First-principles data

1. tetragonal Ni₆InSn (P4/mmm, no. 123), neutral nickel monovacancy (VNi) (next to 4 In and 8 Ni), 32-atom supercell: PBEsol (remark: doubtful) total spin magnetic moment of the cell 2.009 μ_B